DFT results

With r²SCAN on HSE06 geometries, we obtain for P on Si's site next to vanadium (V, which isn't a vacancy) on Si's site in 4H-SiC (P63mc) (4H polytype, charge +1, spin 1/2, on the quasi-cubic site of Si and the quasi-cubic site of Si, about C1 symmetry, nucleus: V with 4 C at 1.95 to 2.00 Å, part of the defect and with the most spin) (remark: transition-metal guests' couplings missed their lab check; the orbital term is left out, and may be large) an isotropic ⁵¹V hyperfine coupling a of -11.4 MHz and an axial ⁵¹V hyperfine coupling b (A∥ = a + 2b) of -75.2 MHz.